{"formula": "O vacancy in the near-interface region of amorphous HfO2 on a single MoS2 layer", "case": "interface 1, depth 4.2 Å into a-HfO2, 3 hafnium neighbors", "xc": "r2SCAN+rVV10", "remark": "one site in one model; shallow levels aren't counted; a lower structure may be missing", "equilibrium defect charge for any Fermi-level position within the band gap of monolayer MoS2 [e]": 2}